Calculated properties

We ran DFT-r2SCAN on a (11-20)-oriented surface of BiScV2O8 in P-3m1, No. 164 (terminated by 2 O over BiScV2O4, from the bulk band edges) and found that its electron affinity (EA) is 5.12 eV.